Computed values

Within DFT-LDA, Ti3Pb (Cmcm) is found to have a computed band gap Eg of 0.00 eV.